a mean-field microkinetic model on optB88-vdW//rev-vdW-DF2 (worse than guessing on published processes) run on thermal ALD of CuAl2 on Al-terminated θ-CuAl2(001) from [CuCl]3, then Al(CH3)3, doses: 10 Pa for 2 s then 100 Pa for 10 s, with 5 s purges (remark: this model missed its lab check; growth from the precursor alone may be false; saturation is unsure, as dense layers rebuild the surface; growth, off the film's composition, with solid C favoured; the co-reactant alone keeps depositing its own metal) finished: net number of Al atoms deposited per unit area per cycle at 400 °C = 2.6 atoms/nm², net number of Cu atoms deposited per unit area per cycle at 400 °C = 0.25 atoms/nm²
a mean-field microkinetic model on r2SCAN+rVV10//rev-vdW-DF2 (worse than guessing on published processes) run on thermal ALD of TiAl on Al-terminated γ-TiAl(110) from TiCpCl3, then Al(CH3)2Cl, then H2, doses: 10 Pa for 2 s then 100 Pa for 10 s then 100 Pa for 10 s, with 5 s purges (remark: this model missed its lab check; the model has no sink for the precursor's carbon, so any that stays limits growth; saturation is unsure, as dense layers rebuild the surface; the slab's lower magnetic state isn't used; no growth of TiAl, with solid TiC favoured; that may be false, as this functional puts deposition too far uphill; not yet steady) finished: net number of Al atoms deposited per unit area per cycle at 200 °C = 0.087 atoms/nm², net number of Ti atoms deposited per unit area per cycle at 200 °C = 0.00 atoms/nm²
a mean-field microkinetic model on RPBE//rev-vdW-DF2 (worse than guessing on published processes) run on thermal ALD of RuAl on Al-terminated RuAl(100) from RuCp2, then Al(C2H5)3, doses: 10 Pa for 2 s then 100 Pa for 10 s, with 5 s purges (remark: this model missed its lab check; the model has no sink for the precursor's carbon, so any that stays limits growth; no growth of RuAl; that may be false, as this functional puts deposition too far uphill; not yet steady) finished: net number of Al atoms deposited per unit area per cycle at 400 °C = 0.0092 atoms/nm², net number of Ru atoms deposited per unit area per cycle at 400 °C = 0.00 atoms/nm²
a mean-field microkinetic model on r2SCAN+rVV10//rev-vdW-DF2 (worse than guessing on published processes) run on thermal ALD of CoAl on Al/Co-terminated CoAl(110) from Co(EtCp)2, then Al(C2H5)3, doses: 10 Pa for 2 s then 100 Pa for 10 s, with 5 s purges (remark: this model missed its lab check; the model has no sink for the precursor's carbon, so any that stays limits growth; the slab's lower magnetic state isn't used; no growth of CoAl, with solid C favoured; that may be false, as this functional puts deposition too far uphill; not yet steady) finished: net number of Al atoms deposited per unit area per cycle at 100 °C = 0.00 atoms/nm², net number of Co atoms deposited per unit area per cycle at 100 °C = 0.00 atoms/nm²
a mean-field microkinetic model on r2SCAN+rVV10//rev-vdW-DF2 (worse than guessing on published processes) run on thermal Al3Ta ALD on Al-terminated Al3Ta(110) with Ta(N(CH3)2)5 as the tantalum precursor and AlH(CH3)2 as the subsequent co-reactant, doses: 10 Pa for 2 s then 100 Pa for 10 s, with 5 s purges (remark: this model missed its lab check; the model has no sink for the precursor's carbon, so any that stays limits growth; no growth of Al3Ta, with solid AlN favoured; that may be false, as this functional puts deposition too far uphill; the co-reactant alone keeps depositing its own metal; not yet steady) finished: net number of Al atoms deposited per unit area per cycle at 200 °C = 0.53 atoms/nm², net number of Ta atoms deposited per unit area per cycle at 200 °C = 0.00 atoms/nm²
a mean-field microkinetic model on optB88-vdW//rev-vdW-DF2 (worse than guessing on published processes) run on thermal ALD of IrAl on Al/Ir-terminated IrAl(110) from IrCl(CO)3, then AlH3(N(CH3)3), doses: 10 Pa for 2 s then 100 Pa for 10 s, with 5 s purges (remark: this model missed its lab check; growth from the precursor alone may be false; the model has no sink for the precursor's carbon, so any that stays limits growth; saturation is unsure, as dense layers rebuild the surface; the cycles deposit an excess of the co-reactant's metal, with solid C favoured; the co-reactant alone keeps depositing its own metal; may be a numerical spike) finished: net number of Al atoms deposited per unit area per cycle at 100 °C = 6.2 atoms/nm², net number of Ir atoms deposited per unit area per cycle at 100 °C = 0.00 atoms/nm²
a mean-field microkinetic model on RPBE//rev-vdW-DF2 (worse than guessing on published processes) run on thermal atomic layer deposition of Al3Ti on the aluminum-terminated (110) surface of Al3Ti from Ti(N(CH3)2)4, AlI3 and H2 pulsed in that order, doses: 10 Pa for 2 s then 100 Pa for 10 s then 100 Pa for 10 s, with 5 s purges (remark: this model missed its lab check; the model has no sink for the precursor's carbon, so any that stays limits growth; saturation is unsure, as dense layers rebuild the surface; no growth of Al3Ti; that may be false, as this functional puts deposition too far uphill) finished: net number of Al atoms deposited per unit area per cycle at 100 °C = 0.00 atoms/nm², net number of Ti atoms deposited per unit area per cycle at 100 °C = 0.00 atoms/nm², net number of Al atoms deposited per unit area per cycle at 200 °C = -0.054 atoms/nm², net number of Ti atoms deposited per unit area per cycle at 200 °C = -0.018 atoms/nm²
a mean-field microkinetic model on rev-vdW-DF2 (worse than guessing on published processes) run on RhAl-on-RhAl(110) ALD (thermal, Al/Rh-terminated starting surface, [RhCl(PF3)2]2 → Al(CH3)3 → H2), doses: 10 Pa for 2 s then 100 Pa for 10 s then 100 Pa for 10 s, with 5 s purges (remark: this model missed its lab check; growth from the precursor alone may be false; self-limited growth, off the film's composition) finished: net number of Al atoms deposited per unit area per cycle at 100 °C = 0.00 atoms/nm², net number of Rh atoms deposited per unit area per cycle at 100 °C = 21 atoms/nm², net number of Al atoms deposited per unit area per cycle at 200 °C = 1.1 atoms/nm², net number of Rh atoms deposited per unit area per cycle at 200 °C = 18 atoms/nm²